Simulation summary

compound; symmetry; system; functional; remark; result
ordered Hf0.5Zr0.5O2; Pc, No. 7; Ti–Al defect pair (Ti_Hf–Al_Zr), polar orthorhombic phase, Hf and Zr in alternate (001) planes, charge -2, spin 1/2, about C1 symmetry, nucleus: Zr with 7 O at 2.05 to 2.23 Å, 3.4 Å from the atom with the most spin; DD-PBE0 on HSE06 geometries; not checked against measurements; quadrupole interaction constant eQV_zz/h for zirconium-91 -17.6 MHz
m-zirconium(IV) oxide; -; Sc–Nb defect pair (Sc_Zr–Nb_Zr), charge -1, spin 1/2, about C1 symmetry, nucleus: Zr with 7 O at 2.06 to 2.27 Å, 3.32 Å from the atom with the most spin; PBEsol on HSE06 geometries; not checked against measurements; quadrupole interaction constant eQV_zz/h for zirconium-91 -21.8 MHz
wurtzite AlN; P63mc; Zr on Al's site next to interstitial N, charge +1, spin 1/2, about C1 symmetry, nucleus: Zr with 6 N at 2.03 to 2.66 Å, part of the defect, 2.06 Å from the atom with the most spin; PBEsol on HSE06 geometries; -; "quadrupole interaction constant eQV_zz/h for zirconium-91 42.7 MHz; spin density integrated over the atom's Voronoi cell -0.006 electrons"
hexagonal lanthanum sesquioxide; P-3m1, No. 164; vacancy–Zr defect pair (Vac_O–Zr_La), charge +2, spin 1/2, on the O site with 4 La at a mean 2.39 Å, about C3v symmetry, nucleus: Zr with 6 O at 2.14 to 2.18 Å, part of the defect, 4.04 Å from the atom with the most spin; PBEsol on HSE06 geometries; not checked against measurements; quadrupole interaction constant eQV_zz/h for zirconium-91 -34.0 MHz
monoclinic gallium sesquioxide; -; O–Zr defect pair (O_i–Zr_Ga), charge 0, spin 1/2, on the Ga site with 6 O at a mean 2.00 Å, about C1 symmetry, nucleus: Zr with 7 O at 2.05 to 2.24 Å, part of the defect, 2.08 Å from the atom with the most spin; PBEsol on HSE06 geometries; this charge is never the stable one; "quadrupole interaction constant eQV_zz/h for zirconium-91 -32.6 MHz; spin density integrated over the atom's Voronoi cell -0.009 electrons"